Computed values

DD-PBE0 on HSE06 geometries predicts that a C atom occupying a N lattice site (CN) in hexagonal BN (at the measured lattice, charge 0, spin 1/2, about D3h symmetry, nucleus: B with 2 N at 1.44 Å and 1 C at 1.51 Å, 1.51 Å from the atom with the most spin, mean of 3 alike) has a ¹¹B isotropic HFCC of -19.3 MHz, a dipolar hyperfine coupling T of ¹¹B (A∥ = a_iso + 2T) of -2.23 MHz, a boron-11 quadrupole coupling constant (QCC) of 4.19 MHz and a spin-up minus spin-down electron count in the atom's Voronoi cell of 0.040 electrons.